DFT results

- P at the fcc Cu Σ9 (221)[1-10] symmetric tilt GB, solute coverage of one atom per 0.77 nm²: r2SCAN (remark: not checked against measurements) free-surface segregation energy, ΔE_seg^FS, relative to substitutional solute in bulk Cu, for the lowest-energy site on either fracture surface (negative = segregation favored) -1.36 eV